First-principles data

r2SCAN+rVV10 gives initially adsorbate-free monoclinic HfO2(001) (restructured, HBr uptake of 2.8 molecules nm⁻²) (1.05 nm² cell) (remark: from a provisional projection) a ⟨ICOHP⟩ of intact O–Hf back bonds, before modification, surface O sites taking up 1 added H of -6.96 eV and an average O-Hf back-bond ICOHP after surface modification (unbroken bonds, surface O with 1 added H) of -4.59 eV.